- MgGeAs2O8 (space group C2/m), on the lattice of MgGeP2O8: GGA-PBEsol wavenumber of the lowest-lying optical phonon at the Brillouin zone centre (negative if imaginary) 136.7 cm-1, relative permittivity εr (electronic contribution, averaged over directions) 3.604, static refractive index n(0) averaged over directions 1.898
- C4 Hf1 Mo1 Ti2 (space group P2/m, monoclinic): PET-MAD-S 1.6 (machine-learned potential) wavenumber of the lowest-lying optical phonon at the Brillouin zone centre (negative if imaginary) 63.36 cm-1
- Be2 P3 Sb1 Sn2 (space group C2, monoclinic): r2SCAN meta-GGA wavenumber of the lowest-lying optical phonon at the Brillouin zone centre (negative if imaginary) 89.53 cm-1
- As3 Ga2 In2 P1 (space group R3m, rhombohedral): r2SCAN meta-GGA wavenumber of the lowest-lying optical phonon at the Brillouin zone centre (negative if imaginary) 40.07 cm-1, lattice thermal conductivity (κxx + κyy + κzz)/3 at 300 K 17.33 W/mK, lattice thermal conductivity perpendicular to the c axis at 300 K 18.16 W/mK, average lattice thermal conductivity of the isotopically pure crystal at 300 K 17.46 W/mK
- In1 N6 Sc2 Y3 (space group C2/m, monoclinic), +3.6% [010] uniaxial strain, lateral dimensions fixed: r2SCAN meta-GGA wavenumber of the lowest-lying optical phonon at the Brillouin zone centre (negative if imaginary) -147.9 cm-1
- K3EuBi2S6 (space group C2/m): MACE-MPA-0 (machine-learned potential) wavenumber of the lowest-lying optical phonon at the Brillouin zone centre (negative if imaginary) 39.97 cm-1
- CdCoS2 (space group P-4m2): r2SCAN+rVV10 (remark: not the ground state) wavenumber of the lowest-lying optical phonon at the Brillouin zone centre (negative if imaginary) 95.70 cm-1
- Ca1 Sb1 Sn2 (space group P4/mmm, tetragonal), -4.5% biaxial strain in (001), no Poisson relaxation: r2SCAN meta-GGA wavenumber of the lowest-lying optical phonon at the Brillouin zone centre (negative if imaginary) 66.81 cm-1
- Bi1 I1 S2 Zn1 (space group C2/m, monoclinic): GGA-PBEsol wavenumber of the lowest-lying optical phonon at the Brillouin zone centre (negative if imaginary) -66.48 cm-1, relative permittivity εr (electronic contribution, averaged over directions) 10.96, static refractive index n(0) averaged over directions 3.311
- Al3 As3 Ga1 P1 (space group Amm2, orthorhombic), (001) in-plane biaxial strain of +1.5%: r2SCAN meta-GGA wavenumber of the lowest-lying optical phonon at the Brillouin zone centre (negative if imaginary) 72.39 cm-1, lattice thermal conductivity (κxx + κyy + κzz)/3 at 300 K 44.84 W/mK, average lattice thermal conductivity of the isotopically pure crystal at 300 K 45.58 W/mK
- SrHg2O3 (space group Immm): MACE-MPA-0 (machine-learned potential) wavenumber of the lowest-lying optical phonon at the Brillouin zone centre (negative if imaginary) -127.7 cm-1
- Cu2VS4 (space group P-42m): rVV10 wavenumber of the lowest-lying optical phonon at the Brillouin zone centre (negative if imaginary) 75.30 cm-1